According to PBEsol, InCuAg2 (P3m1) (at 4 GPa) has a volume of 16.3 Å³ per atom.